Computed values

According to PBE0-D3(BJ)//ωB97X-D3(BJ), the reactant complex (RC) of the oxidative addition Mo(C6H6)(CO)2(g) + Si2H6(g) → Mo(C6H6)(SiH3)2(CO)2(g) (spin singlet) (remark: not checked against measurements) has an enthalpy at 298 K relative to the separated reactants of -144.0 kJ/mol. At the r2SCAN-D4//ωB97X-D3(BJ) level, the entrance-channel complex of the gas-phase Sc(CH3)2Br + Al(CH3)3 → Sc(CH3)3 + Al(CH3)2Br exchange reaction (spin singlet) (remark: not checked against measurements) shows an enthalpy at 298 K relative to the separated reactants of -182.6 kJ/mol. At the r2SCAN-D4//ωB97X-D3(BJ) (ωB97X-V for some structures) level, the reactant complex (RC) of the oxidative addition Ru(C6H6)(g) + HBr(g) → RuH(C6H6)Br(g) (total spin 1) (remark: not checked against measurements) shows an enthalpy at 298 K relative to the separated reactants of -69.8 kJ/mol. At the PW6B95-D3(BJ)//ωB97X-D3(BJ) level, the product complex of the gas-phase silylation HfI4 + SiHCl3 → Hf(SiCl3)I3 + HI (singlet) (remark: not checked against measurements) shows an enthalpy at 298 K relative to the separated reactants of 133.7 kJ/mol.